Simulation summary

WC gives P-site C (C_P) (next to 4 Ga) in Ga5AlP6 in C222 (substituted fraction x = 1/12) (remark: doubtful: it includes the strain energy of another functional's geometry) a substitutional energy of 2.90 eV.

DFT-PBEsol gives Si-site Ge (Ge_Si) in Sc4Ir7Si6 in Im-3m (substituted fraction x = 1/12) (remark: doubtful: it includes the strain energy of another functional's geometry) a substitutional energy of 0.66 eV.

vdW-DF-cx gives Zr-site Sc (Sc_Zr) (site 3 of 3) in Hf3Zr2Sn in Pmm2 (substituted fraction x = 1/8) (remark: doubtful: it includes the strain energy of another functional's geometry) a substitutional energy of -0.04 eV.

PET-OMat-S (machine-learned potential) predicts that S-site P (P_S) in Au2S in Pn-3m (substituted fraction x = 1/8) has a substitutional energy of 0.58 eV.

PET-MAD-S 1.6 (machine-learned potential) predicts that N-site F (F_N) (next to 6 Ti) in Ti3HfCN3 in P4/mmm (substituted fraction x = 1/12) has a substitutional energy of -1.10 eV.

PBE+D3 gives As-site S (S_As) in Mg2AsCl in P3m1 (-1.2% biaxial strain in the (0001) plane (indexed on the ordered cell), 1 in 9) (remark: doubtful: it includes the strain energy of another functional's geometry) a substitutional energy of -0.61 eV.

DFT (LDA) gives As-site Si (Si_As) in In2PAs in Pmn21 (substituted fraction x = 1/8) (remark: doubtful: it includes the strain energy of another functional's geometry) a substitutional energy of 1.42 eV.

DFT (LDA) gives As substituting for Se in MoSeTe in P-3m1 (1 in 8) (remark: doubtful: it includes the strain energy of another functional's geometry) a substitutional energy of 1.19 eV.